DFT results

Crystal & Space group & System & Method & Remark & net spin moment [Bohr magnetons per atom] & experimental value \\
\hline
Sc4Os3Ru3Co2 & R-3m & 1/1 superlattice & LDA+SOC & - & 0.0 & - \\
L12 MnNi3 & - & - & GGA-PBEsol & - & 1.1 & saturation moment per atom 1.015 μB (ordered, annealed 3 weeks at 470 C, extrapolated to infinite field and 0 K, specific magnetization) \\
Mg4CoCu3 & P4/mmm & - & HSE & - & 0.2 & - \\
GdLuTi4Ir4 & P4/mmm & 1 + 1 superlattice & GGA-PBEsol & - & 0.7 & - \\
Ta5VPdAu & Pm & 2 + 2 superlattice & r²SCAN & - & 0.2 & - \\
Fe3Co2Ir2Cu & P4/mmm & 2/2 superlattice & MS-B86bl & - & 1.6 & - \\
Co2CuSn & Amm2 & - & SOGGA & - & 0.3 & - \\
CoPt3Al2 & Cm & - & GGA-PBEsol & - & 0.2 & - \\
WIrCo2 & Amm2 & - & GGA-PBEsol & - & 0.2 & - \\
CaCoSn & P4/nmm & - & LDA & - & 0.2 & - \\
KEuO2 & R-3m & - & HSE & - & 1.5 & - \\
MoCo4Pt & F-43m & - & AM05 & doubtful & 0.7 & - \\
ZrHfCrSe & Pmma & 2/2 superlattice & HSE & - & 0.8 & - \\
CaMnO2 & Pmmn & 2/2 superlattice & GGA-PBEsol & - & 1.2 & - \\
NaCuMnTeSe & P3m1 & 3/3 superlattice & r²SCAN & - & 1.0 & - \\
U2CuNiP4 & P21/m & 2/2 superlattice & GGA-PBEsol & - & 0.4 & - \\